First-principles data

crystal & symmetry & theory & modulus of rigidity (Hill average) [GPa] & polycrystalline Young's modulus (Hill) [GPa] & VRH Poisson's ratio \\
\hline
Sc$_3$SiSe$_2$ & Immm & PET-OMat-S (machine-learned potential) & 48.25 & 120.2 & 0.246 \\